DFT results

compound & space group & system & method & remark & result \\
\hline
ordered Sn1.5Ge1.5N4 & Imm2 & - & HLE16 & - & calculated E_g 0.81 eV \\
Rb5CuSb2 & R-3m & - & revM06 & - & calculated E_g 2.34 eV \\
HMnNiO3 & Cmc2_1 & manganese-site silver (Ag(Mn)), 1 in 4 & PBEsol+DMFT & - & maximum long-time d-shell magnetic moment in the paramagnetic phase 3.904 μ_B; largest equal-time local magnetic moment of any d shell 3.985 μ_B \\
Mg3Hf2 & R-3m & neutral magnesium self-interstitial (Mg(i)), 35-atom cell & MVS & - & DOS near E_F (about ±0.4 eV) 0.502 states/eV per atom \\
Ti2WAl(110) surface & P4/mmm & 6.8 Å film & r²SCAN & - & average nearest-neighbor distance 2.690 angstrom; slab thickness between the outermost nuclei 4.697 angstrom; minimum interatomic distance 2.648 angstrom \\
Li4ZnN2 & R-3m & neutral antisite lithium on the zinc sublattice (Li(Zn)), 28-atom cell, from the pure elements & PBEsol+D3(BJ) & doubtful: it includes the strain energy of another functional's geometry & energy of formation 1.24 eV \\
IrCoGa2(110) surface & P4/mmm & 4.2 Å film & LDA & - & DOS near E_F (about ±0.2 eV) 1.290 states/eV per atom; spin polarization ratio near the Fermi energy -57.89 %; maximum atom-resolved spin moment 1.121 μ_B \\
CoPtNiAl(11-20) surface & R3m & 4.0 Å film & r²SCAN & - & work function 4.57 eV \\
Sr2Ir2GaSi & P4mm & neutral antisite iridium on the gallium sublattice (Ir(Ga)), 24-atom cell, from the pure elements & GGA-PBEsol & - & energy of formation 1.94 eV \\
V2PdAuS4 & P-3m1 & In substituting for V, 1 in 8 & LDA & - & DOS near E_F (about ±0.4 eV) 0.510 states/eV per atom; spin polarization ratio near the Fermi energy -0.07 %; net spin magnetisation per cell 1.881 μ_B; maximum atom-resolved spin moment 0.555 μ_B \\
ZrTaSn2S8 & P2/m & neutral vacant sulfur site (Va(S)) (site 1 of 4), 24-atom cell & rVV10 & - & DOS near E_F (about ±0.4 eV) 0.283 states/eV per atom \\
Ti3Ta2NbRu6 & P4mm & neutral vacant tantalum site (Va(Ta)) (next to 8 Ru, 4 Ta and 2 Ti), 24-atom cell, from the pure elements & vdW-DF-cx & doubtful: it includes the strain energy of another functional's geometry & energy of formation 1.70 eV \\
Ag5Al2 & I4/mmm & - & PET-MAD-S 1.6 (machine-learned potential) & - & lowest Γ-point phonon frequency excluding acoustic modes (imaginary reported as negative) 55.75 cm⁻¹ \\
YbCoIn5 & P4/mmm & neutral vacant ytterbium site (Va(Yb)), 28-atom cell, from the pure elements & MACE-MPA-0 (machine-learned potential) & - & energy of formation 1.94 eV \\
W2TlInO2Br8 & P-1 & - & LDA & - & DOS near E_F (about ±0.4 eV) 0.556 states/eV per atom \\
ordered Zr5Zn0.5Cd0.5Pb3 & P-31m & - & BEEF-vdW & - & cell volume per atom 22.9 Å3/atom \\